Computed values

With LAK on r2SCAN geometries, we obtain for an In atom (bonded to 6 O; 3.97 Å from the defect) at an O vacancy holding two H (charge 0; as two H on metals; the missing O was bonded to 2 In and 1 Ga; nearest metals Ga at 1.8 Å, In at 2.3 Å, In at 2.4 Å, Ga at 3.2 Å and Ga at 3.4 Å) in a-InGaZnO4 at a low density of 5.24 g/cm³ (remark: such values missed their lab check, which had only other elements; a learned potential made the glass) a ¹¹⁵In NQCC (C_Q) of 159 MHz.